Simulation summary

Ga₃AlP₄ (gallium aluminum phosphide) (P4̄3m), Li_Ga, chemically ordered alloy
functional: HSE06
remark: may be too deep
E_ZPL (electron capture, initial charge -1): 1.61 eV
relaxation energy E_rel (electron capture, initial charge -1): 0.37 eV
average phonon energy ⟨ħω⟩ for electron trapping at a defect of charge -1: 35 meV
lower limit on the Huang–Rhys factor for electron capture by a center of charge -1: 10.8
classical barrier for electron capture by multiphonon emission at a center of charge -1: 1.04 eV
PL peak position for radiative electron capture by the -1 charge state: 1.24 eV

pristine β-Si₃N₄(0001), band of the rock of CH3 bonded to C (mixed with the rock of CH3 bonded to N; rock of CH2 bonded to C and N; the highest in wavenumber of 3 such; 2 modes per cell) at the reacting site after the step Hf(NEtMe)4 → Hf(NEtMe)3* + NEtMe*, 1.5 nm² surface cell
functional: r2SCAN+rVV10
remark: the product may have lower forms
weight of the assigned motion in the band: 25 %

(V_S + H) near the interface of monolayer MoS₂ with an overlying amorphous HfO₂ film, defect depth 1.5 Å from interface 1, host monolayer MoS₂
functional: r2SCAN+rVV10
remark: one site in one model; the passivant doesn't stay bonded at the defect; its depth differs with its charge; a broken-symmetry spin state; the same calculation in HSE06 missed its lab check
defect level (+1/0) above the valence band edge of monolayer MoS₂: 1.16 eV

vacant C site near the interface of SiO₂ on 4H-SiC(11̄00), on the 4H-SiC side, 2.1 Å from interface 2, site with 4 Si nearest neighbors
functional: r2SCAN
remark: one site in one model; the same calculation in HSE06 missed its lab check
position of the 0/-1 charge transition level relative to the valence-band maximum of 4H-SiC: 2.19 eV
position of the -1/-2 charge transition level relative to the valence-band maximum of 4H-SiC: 2.53 eV

gaseous Mg(O2CH)2, name: bis(formato)magnesium
functional: binary-encounter-Bethe (BEB) theory on G0W0 levels//ωB97X-D3(BJ)
remark: not checked against measurements
total electron-impact ionization cross section at 12 eV: 0.00499 Å²
total electron-impact ionization cross section at 15 eV: 0.905 Å²
total electron-impact ionization cross section at 20 eV: 3.01 Å²
total electron-impact ionization cross section at 30 eV: 6.70 Å²
total electron-impact ionization cross section at 50 eV: 10.3 Å²
total electron-impact ionization cross section at 70 eV: 11.6 Å²

amorphous Ga-Zn oxide (Ga:Zn = 1:5), Zn atom (bonded to 4 O; 3.43 Å from the defect) at an O vacancy holding one H (charge -1; as H on metal; the missing O was bonded to 1 Ga and 3 Zn; nearest metals Zn at 1.6 Å, Zn at 2.2 Å, Zn at 2.2 Å, Ga at 2.3 Å and Zn at 3.3 Å)
functional: r2SCAN
remark: such values missed their lab check; a learned potential made the glass; it may ionize in a larger cell; metals trap two of the electrons, and in HSE06 such forms are almost never as stable as charge +1
⁶⁷Zn quadrupolar coupling constant C_Q: 9.7 MHz
ηQ: 0.30

a-InZnO (In:Zn = 1:1), O atom (neighbours Zn at 1.99 Å (which has 4 O), Zn at 1.99 Å (4 O), In at 2.16 Å (5 O), In at 2.17 Å (6 O)), quenched structure 6, no defects, broadening of 1 eV, energy axis shifted so the ZnO peak matches experiment
functional: LAK with a full core hole on r2SCAN geometries
remark: such values missed their lab check; a learned potential made the glass
O K-edge XANES onset energy at σ = 0.25 Mb: 531.75 eV
center of mass of the O K-edge XAS spectrum between 528 and 548 eV: 538.54 eV
O K-edge XANES peak energy (peak 1 of 3): 533.9 eV
O K-edge photoabsorption peak location (no. 2 of 3): 537.8 eV
O K-edge XAS peak energy E_peak (3rd of 3): 540.8 eV

one H atom on free-standing graphene with a six-atom hole (one ring) whose 6 rim atoms each carry one H, where the atom lands
functional: HSE06-D3(BJ) on r2SCAN+rVV10 geometries
total m_spin: 1 μ_B

HF-induced splitting of Si(OH)₂F-OSiH₃ (SiO₂ model cluster) at its Si–O bond under aqueous conditions, with 6 extra explicit water molecules and 1 M etchant, via an associative route
functional: LC-ωPBE-D3(BJ)/SMD//B3LYP-D4
remark: this method missed its lab check
G(reactant complex) − G(separated reactants) at 25 °C: 17.3 kJ/mol
free energy of the Si–F bond-forming transition state TS1 relative to the isolated reactants at 25 °C: 39.0 kJ/mol
relative Gibbs energy of intermediate 1 (adduct, 25 °C, separated reactants = 0): 22.2 kJ/mol
G(TS2) − G(separated reactants) for H transfer at 25 °C: 40.5 kJ/mol
Gibbs energy ΔG of the 2nd intermediate (addition complex) relative to the infinitely separated reactants at 25 °C: 36.6 kJ/mol
Gibbs free energy of TS3 (Si-O bond cleavage) relative to the separated reactants at 25 °C: 42.4 kJ/mol

TiN(111)/orthorhombic Hf₀.₅Zr₀.₅O₂/TiN(111) stack with 5.6 additional O atoms per nm², N atom (bonded to 5 Ti at 2.01 to 2.17 Å and 1 La at 2.37 Å; bonded to the added La; 1.2 Å into the electrode from the electrode's outer plane that the polarization points towards) at La on Ti's site (0.3 Å outside the electrode's outer plane that the polarization points towards) in a stack
functional: PBEsol ΔSCF on r2SCAN geometries
remark: atoms' shifts narrowly missed their lab check; one small model of the interface; the oxide has a head-to-head domain wall
N 1s core-level shift relative to the same atom in the defect-free structure: -0.57 eV
N 1s binding-energy shift excluding final-state screening, vs. the same atom with no defect: -0.51 eV
screening part of the defect-induced N 1s core-level shift (same atom, with vs. without the defect): -0.06 eV

a Ga dangling bond (backed by two As and one O) near the interface of Al2O3 on cation-terminated In0.5Ga0.5As(001), 0.5 Å into the In0.5Ga0.5As from interface 2, the lower cation-terminated (001) face of In0.5Ga0.5As against Al2O3, total charge 0, reaction: Ga-F + H2O → Ga-OH + HF
functional: r2SCAN
remark: one path at one site in one model; an end point may not be fully relaxed; more than one step, with one saddle converged; not checked against measurements
ETS − [E(neutral passivated site) + E(H₂O, gas)]: 0.63 eV

amorphous In-Ga oxide (In:Ga = 2:1), In atom (with a share of the trapped electrons; neighbours O at 2.05, 2.20, 2.28 and 2.52 Å; nearest metal In at 2.97 Å; 1.61 Å from the defect) at an O vacancy with one H 4.1 Å away (charge -1; as H on metal; the missing O was bonded to 1 In and 2 Ga; the metals nearest to the vacant site are In at 1.6 Å, In at 1.6 Å, In at 2.9 Å, In at 3.2 Å and Ga at 3.5 Å)
functional: HSE06 on r2SCAN geometries
remark: such values missed their lab check, which had only other elements; a learned potential made the glass; metals trap two of the electrons, and in HSE06 such forms are almost never as stable as charge +1
¹¹⁵In quadrupole coupling C_Q (eQV_zz/h): -438 MHz
ηQ: 0.50

C₂H₄ on clean Ta-terminated θ-TaN(0001), adsorbed as the whole molecule, 1.12 per square nanometre
functional: r2SCAN+rVV10
remark: the surface is metastable, as it has a lower form
shortest bond from adsorbate C to surface Ta: 2.25 Å
shortest bond from adsorbate H to surface Ta: 2.09 Å
maximum adsorption-induced C–C bond length change: 0.214 Å
largest C-H bond length change upon adsorption: 0.053 Å

Si (silicon), (Se_Si + Fᵢ) complex, most stable geometry for each charge state
functional: HSE06
P_min (q = 0), lowest principal value of the elastic dipole tensor Pij (P > 0 for expansion): 3.4 eV
intermediate principal elastic dipole component, charge 0 (sign convention: positive = expansive): 4.4 eV
elastic dipole tensor, max. principal value (q = 0, > 0 for expansion): 19.3 eV

Bi adatom at a close-packed Au(100) step
functional: PBEsol
step attachment energy at the ascending step edge, relative to the terrace (negative if bound to the step): 0.010 eV

amorphous mixed oxide of indium, gallium and zinc in the atomic proportions 1:3:6, Ga atom (bonded to 4 O; 3.68 Å from the defect) at an O vacancy (charge 0; the missing O was bonded to 2 Ga and 1 Zn; nearest metals Ga at 1.0 Å, Ga at 2.0 Å, Zn at 2.4 Å, Zn at 3.1 Å and Zn at 3.6 Å)
functional: r2SCAN
remark: not checked against measurements; a learned potential made the glass; with the core hole its sign may differ
initial-state Ga 1s binding energy relative to the average for gallium in the defect-free film: -0.05 eV
Ga 1s binding energy shift in the initial-state approximation, relative to the same atom without the defect: -0.06 eV

gaseous ZnCl(acac), name: (acetylacetonato)chlorozinc
functional: G0W0@ωB97X-D3(BJ)//ωB97X-D3(BJ)
remark: not checked against measurements
binding energy of the occupied level numbered 26 from the HOMO, degenerate sets counted once: 25.3 eV
binding energy of the occupied level numbered 27 from the HOMO, degenerate sets counted once: 32.1 eV

a-InZnO (In:Zn = 5:1), O atom (bonded to 3 In and 1 Zn; 3.66 Å from the defect) at interstitial H (charge +1; as a hydroxyl; nearest metals In at 2.6 Å, In at 2.7 Å, In at 2.8 Å, In at 2.9 Å and In at 3.0 Å)
functional: LAK on r2SCAN geometries
remark: such values missed their lab check; a learned potential made the glass
NQCC C_Q for ¹⁷O: -1.87 MHz

HfZrO₄ (HZO) (P2₁), Rh_Zr, alloy with ordered site occupancies, growth conditions best suited to forming the defect, μ_Rh − μ_Rh(elemental) = -0.32 eV, μ_Zr − μ_Zr(elemental) = -8.68 eV
functional: r2SCAN with HSE06 band edges
remark: not checked against measurements
formation energy in the +2 charge state with the Fermi level at the valence band maximum: -0.49 eV
formation energy in the +1 charge state with the Fermi level at the valence band maximum: 0.31 eV
formation energy in the 0 charge state with the Fermi level at the valence band maximum: 1.65 eV
formation energy in the -1 charge state with the Fermi level at the valence band maximum: 3.73 eV
formation energy in the -2 charge state with the Fermi level at the valence band maximum: 7.33 eV
formation energy in the -3 charge state with the Fermi level at the valence band maximum: 11.34 eV

wurtzite AlN (P63mc), interstitial N next to interstitial N, charge -1, C1 symmetry, local vibrational mode: the 2nd highest of 3 found about its light atoms, mainly a stretch of N-N
functional: r2SCAN
remark: the defect has a further local mode, which wasn't calculated
vibrational frequency in the harmonic approximation: 1119 cm^-1
harmonic vibrational wavenumber after double ¹⁴N → ¹⁵N substitution of the defect's two N atoms: 1100 cm^-1
harmonic LVM frequency (¹⁵N instead of ¹⁴N on one atom 1.44 Å away from the defect nitrogen): 1105 cm^-1

O₂/H₂S-precovered zinc-blende ZnS(110) (one H₂S per top Zn, 33% split into SH and H), adsorbed as the whole molecule, 0.82 per square nanometre
functional: r2SCAN+rVV10
remark: at best metastable, as a reacted form is lower in r2SCAN+rVV10
smallest interatomic distance between non-bonded adsorbate O and surface S atoms: 3.27 Å
maximum adsorption-induced O–O bond length change: 0.002 Å

interstitial F near the interface of amorphous Al2O3 on amorphous InGaZn4O7, 7.0 Å into the amorphous InGaZn4O7 from interface 1, bonded to 1 In + 1 Zn at charge +1, bonded to 1 In + 1 Zn at charge -1
functional: HISS
remark: one site in one model; a metastable level in HSE06; the same calculation in HSE06 missed its lab check
ε(0/-1) − E_VBM, a-InGaZn₄O₇: 1.30 eV

zircon-type hafnium silicate, Sb_Hf, μ_tot(q = -4) = 1 μB, μ_tot(q = -5) = 0 μB
functional: HISS
remark: one charge is never the lowest (negative U); it has rearranged away from the named sites; an unsure charge correction; such values missed their lab check
PL FWHM (0 K, hole capture, initial charge -5): 0.57 eV

an As dangling bond (backed by two Ga and one As) with S in place of the As near the interface of Al2O3 on As-terminated GaAs(001), 1.2 Å into the GaAs from interface 2, the lower As-terminated (001) face of GaAs against Al2O3
functional: HSE06
remark: one site in one model
net spin polarization N↑ − N↓ in charge state -1: 1 μ_B
shortest bond length of the S atom, to Ga, charge state -1: 2.307 Å
IAO charge on the sulfur atom (q = -1): -0.34 e
largest atomic Hirshfeld spin population, on As, charge state -1: 0.59 μ_B

ordinary Si–O bond near the interface between the SiO₂ film and Si₀.₇₅Ge₀.₂₅(001) strained to match Si, 0.8 Å into the amorphous SiO2 from interface 1, total charge 0, reaction: Si-O + H2O → Si-OH + H-O
functional: HISS
remark: one path at one site in one model; the bonds that change differ from those named; not checked against measurements
relative energy of the initial state (zero: separated neutral site and H₂O gas molecule): -0.08 eV
energy of the transition state with respect to the neutral site plus free H₂O: 2.10 eV
final-state energy relative to the isolated neutral site and gas-phase H₂O: 1.59 eV

Ti(NMe2)4 adsorbed on bare GaN(10-10), coverage 1.01 per nm², intact
functional: r2SCAN+rVV10
remark: partly dissociated, with a bond stretched by over 18%
net atoms-in-molecules (Bader) charge on the adsorbate: 0.04 e
vacuum-level change caused by the adsorbate: -1.48 eV

Cu (copper) (Fm3̄m), decohesion at a (111) layer of manganese atoms substituting for copper, Mn coverage 6.03 atoms nm⁻² or 1 per 3 primitive 1×1 cells, no net cell charge, cleavage through a 2.06 Å interlayer gap, Mn on the relaxed free surface after separation
functional: r2SCAN
work function (of the face with Mn): 4.55 eV

bare (100) face of MgO, Ti atom (bonded to 4 O, and to O of the surface) of intact adsorbed Ti(OiPr)4, θ = 0.57 nm⁻²
functional: HSE06 ΔSCF on r2SCAN+rVV10 geometries
remark: not checked against measurements; less sure, as electrons probably drifted into a level that the hole pulls down; less sure for a transition metal in a compound
core-level Ti 2p3/2 binding-energy shift (relative to Ti bonded to 4 O in gaseous Ti(OiPr)4): -0.42 eV

short-circuited Mo(110)/Pca2_1-HfO₂(001)/Mo(110) heterostructure, 8 cation planes thick, bcc Mo strained to fit the film, abrupt single-domain model, polarization counted from cubic fluorite, with 1/2 O removed for each outermost cation at its top interface, polarized toward the top interface
functional: LDA on r2SCAN+rVV10 geometries
remark: not checked against measurements
top-interface n-type SBH change from its stoichiometric value: -1.24 eV

single Cr adatom on free-standing pristine monolayer 1H-MoS₂ under 6% biaxial tensile strain, adsorption site, 81-atom periodic sheet
functional: r2SCAN+rVV10
remark: the spin state depends on the k-mesh
E_HOMO − E_vac (atom side): -5.04 eV
ε_LUMO relative to E_vac on the atom's side: -4.88 eV

amorphous-phase SiO₂, θ(F) = 4.1 nm⁻², ligand transfer F* + AlH(CH3)2 → H* + AlF(CH3)2, which hands H to a top Si atom (originally bonded to 3 O and 1 F), 1.45 nm² supercell
functional: transition-state theory on HSE06-D3(BJ)//r2SCAN+rVV10
remark: r2SCAN+rVV10 missed its lab check on barriers; a higher saddle may lie on the way; one patch of a glass that a learned potential made; the surface is metastable, as it has a lower form
common logarithm of the reaction frequency per free site in s⁻¹ at 150 °C, gas supplied at 1 Torr: 2.6
common logarithm of the reaction frequency per free site in s⁻¹ at 250 °C, gas supplied at 1 Torr: 2.2
common logarithm of the reaction frequency per free site in s⁻¹ at 350 °C, gas supplied at 1 Torr: 1.9
log10 of the rate constant (s⁻¹) from the adsorbed state at 150 °C: 6.3
log10 of the rate constant (s⁻¹) from the adsorbed state at 250 °C: 7.2
log10 of the rate constant (s⁻¹) from the adsorbed state at 350 °C: 7.9

cleavage of the Ge–Ge bond in the Ge cluster model Ge(GeH₃)₂(OH)-GeH₃ by aqueous NH₂O⁻, with 3 extra explicit water molecules and 1 M etchant, via an associative route
functional: ωB97M-V/SMD//B3LYP-D4
remark: this method missed its lab check
Eel(reactant complex) − Eel(separated reactants): -59.2 kJ/mol
electronic energy of the first transition structure (Ge–O formation accompanied by H transfer) measured from the reactants at infinite separation: -28.3 kJ/mol
Eel(INT1, adduct) − Eel(separated reactants): -49.4 kJ/mol
relative electronic energy of the second intermediate (bond cleaved, new group at the center, separated reactants set to zero): -10.3 kJ/mol
ΔE(TS3, H transfer) relative to isolated reactants: 29.4 kJ/mol
electronic energy of the product complex relative to the isolated reactants: -43.3 kJ/mol